Calculated properties

## Hf2CdC [R3m]
r2SCAN results
volume per atom: 17.6 Å^3/atom